HSE06 gives orthorhombic BaRuN3 [Cmcm] (keeping the CaRuN3 lattice) a density of states within about 0.2 eV of the Fermi level of 0.252 states/eV per atom. HSE06 gives tetragonal AuZn2Ag [P4/mmm] a density of states within about 0.2 eV of the Fermi level of 0.194 states/eV per atom and a mean Fermi velocity of 16.37 10⁵ m/s. mBEEF gives tetragonal Ta2WGe2 [P4/mbm] ((001)-plane biaxial strain: +3%) a density of states within about 0.2 eV of the Fermi level of 0.591 states/eV per atom. SCAN+rVV10 gives tetragonal RbMnTe2 [I-4m2] a density of states within about 0.2 eV of the Fermi level of 0.379 states/eV per atom, a mean Fermi velocity of 4.150 10⁵ m/s, a spin polarisation near the Fermi level of 100 % and a largest spin moment on one atom of 4.158 μB. GGA-PBEsol predicts that cubic Hf2Co6B [Fm-3m] has a density of states within about 0.2 eV of the Fermi level of 0.810 states/eV per atom, a spin polarisation near the Fermi level of 3.02 %, a shear modulus (Hill average) of 103.2 GPa, a Young's modulus (Hill average) of 267.6 GPa, an elastic constant C11 of 337.3 GPa and an elastic constant C12 of 160.2 GPa. GGA-PBEsol gives Mn3Cu [Pmmn] (remark: doubtful) a density of states within about 0.2 eV of the Fermi level of 1.047 states/eV per atom, a spin polarisation near the Fermi level of 17.34 % and a largest spin moment on one atom of 1.201 μB. HSE06 gives tetragonal BaSr2Ca3 [P4/mmm] (+2% biaxial strain parallel to (100), zero out-of-plane strain) a density of states within about 0.2 eV of the Fermi level of 1.219 states/eV per atom, an energy relative to the unstrained cell of 3.153 meV/atom and a mean in-plane stress, positive in tension of 0.434 GPa. TASK predicts that rhombohedral AuInSTe [R3m] has a density of states within about 0.2 eV of the Fermi level of 0.207 states/eV per atom. optB88-vdW gives tetragonal Ba2NiPtRu2Ge4 [P-4m2] ((001)-plane biaxial strain: +0.75%) a density of states within about 0.2 eV of the Fermi level of 0.379 states/eV per atom. TASK predicts that La2Pt4InSi3 [P-4m2] (+2% biaxial strain in the (001) plane, other dimensions held) has a density of states within about 0.2 eV of the Fermi level of 0.427 states/eV per atom. GGA-PBEsol gives orthorhombic CoPtGeSi [Pmc2_1] a density of states within about 0.2 eV of the Fermi level of 0.244 states/eV per atom. WC gives HfZrSiP [P-6m2] a density of states within about 0.2 eV of the Fermi level of 0.668 states/eV per atom.